Computed values

Within r2SCAN on r2SCAN+rVV10 geometries, a surface Ti atom (bonded to 3 N, and to F of the adsorbate; 0.7 Å above the adsorbate-free surface's top heavy atom) beside adsorbed atomic F on NH-terminated TiN(111) (1 ML of NH on the sites of the next N layer) (coverage = 1.08/nm2) (remark: an idealized termination; a bond of the surface opens) is found to have a Ti Bader charge (ground state) of 2.13 e and a net Bader charge of the core-ionized titanium atom, core-hole charge included of 1.78 e.
A surface Ti atom (bonded to 8 Si, and to Si of the adsorbate; level with the adsorbate-free surface's top heavy atom; one of 2 alike) beside reacted SiCl2 (split into Si (on Si and Ti) and 2 × Cl (on Ti)) on clean C54 TiSi<sub>2</sub>(001) surface (coverage = 0.64/nm2) was studied in r2SCAN on r2SCAN+rVV10 geometries (remark: the thin slab distorts; the surface is metastable, as it has a lower form; other products may be lower), where its Ti Bader charge (ground state) equals 1.27 e and its net Bader charge of the core-ionized titanium atom, core-hole charge included equals 0.87 e.
Ti on Si's site in ZrSi2 in Cmcm (the lowest of the inequivalent sites) was studied in r2SCAN, where its QTAIM atomic charge q(Ti) equals 0.90 e, its local magnetic moment on Ti equals 0 Bohr magnetons, its trace of the relaxation volume tensor equals 5.6 Å^3, its minimum Ti-Si distance equals 2.69 Å and its minimum Ti-Zr distance equals 2.76 Å.
A Ti atom (in I3Ti; bonded to 3 I, and to Cl of the surface) of reacted TiI4 (split into ClI3Ti (with Cl from the slab, with no bond to the surface) and I (on Si)) on Si(100)-(2×1):Cl with Cl–Si–Si–Cl dimers (coverage = 0.85/nm2) was studied in r2SCAN on r2SCAN+rVV10 geometries (remark: other products may be lower; less sure, as electrons probably drifted into a level that the hole pulls down), where its net Bader charge of the core-ionized titanium atom, core-hole charge included equals 1.37 e and its Bader electron gain ΔN of the adsorbate in response to core ionization (overestimates the transferred charge) equals 0.37.
Within r2SCAN on r2SCAN+rVV10 geometries, a Ti atom (in Cl3H5HfN3Ti; bonded to 2 N and 3 Cl, and to N of the surface) of the adsorbed product of the step Hf-N-H* + TiCl4 → Hf-N-TiCl3* + HCl (earlier: HfCl4 binds at N-H and loses Cl as HCl, then NH3 replaces the grafted group's Cl with NH2, releasing HCl (three times)) on (0001) face of beta-Si<sub>3</sub>N<sub>4</sub> bearing 6.0 NH<sub>2</sub> and 6.0 NH species per square nanometre (coverage = 0.67/nm2) (remark: the product may have lower forms) is found to have a Ti Bader charge (ground state) of 2.08 e.
Within r2SCAN, cleavage through a sheet of Ti on Cu sites in the (100) plane of Cu in Fm-3m (3.92 Ti per nm² or 1 per 4 primitive cells of the plane, neutral cell, cut between atomic planes 1.79 Å apart, with Ti in the crystal before cleaving) is found to have a QTAIM atomic charge q(Ti) of 1.34 e, a minimum Ti-Cu distance of 2.527 Å and an expansion perpendicular to the sheet of 0.19 Å.
Ti_i in amorphous Ir<sub>45</sub>Ta<sub>55</sub> (relaxed from the largest voids, site-averaged) was studied in r2SCAN (remark: a learned potential made the glass), where its net Bader charge on Ti at the saddle point of the lowest-barrier jump equals 1.20 e, its V<sub>B</sub>(Ti) at the TS of the lowest-E<sub>a</sub> hop equals 10.1 Å^3, its magnetic moment of Ti at the saddle point of the lowest-barrier hop equals 0 Bohr magnetons and its nearest-neighbor distance of Ti at the saddle point of the lowest-barrier hop equals 2.41 Å.
Within r2SCAN on r2SCAN+rVV10 geometries, a surface Ti atom (bonded to 5 O, and to N of the adsorbate; 0.6 Å below the adsorbate-free surface's top heavy atom) beside intact adsorbed SiMe3(NMe2) on bare anatase-phase TiO<sub>2</sub> (101) substrate (coverage = 0.86/nm2) is found to have a Ti Bader charge (ground state) of 2.29 e.